Q: What does r²SCAN give for Cs3RbOI2 [Immm]?
A: The volume per atom is 45.7 Å^3/atom.